First-principles data

germanium monosulfide, two-dimensional (2D) nanosheet, +2.4% biaxial strain in its plane | GGA-PBE | electron affinity χ 3.27 eV